| Crystal | Symmetry | Case | Functional | Remark | Result |
|---|---|---|---|---|---|
| alpha-Al2O3 | R-3c, #167 | gallium–chlorine defect pair (Ga_Al–Cl_O), charge +2, spin 1/2, about C1 symmetry, nucleus: Al with 6 O at 1.81 to 2.02 Å, 1.86 Å from the atom with the most spin | DD-PBE0 on HSE06 geometries | the sign means little, as η is near 1 | ²⁷Al quadrupolar coupling constant -3.23 MHz |
| AlN | - | nitrogen–scandium defect pair (N_i–Sc_Al), charge 0, spin 1/2, about Cs symmetry, nucleus: Al with 4 N at 1.81 to 1.87 Å, 1.81 Å from the atom with the most spin, mean of 2 alike | r²SCAN on HSE06 geometries | - | ²⁷Al quadrupolar coupling constant 4.86 MHz; Voronoi spin population of the atom 0.024 electrons |